DFT results

Calculations on the (11-22) surface of ScAuAl (P-62c) (another cut) with DFT-r2SCAN yield a surface energy σ of 1.49 J m-2. With r²SCAN+rVV10, we obtain for a CaIr$_2$Ge$_2$(001) slab (I4/mmm) (another cut) a surface energy σ of 1.25 J m-2.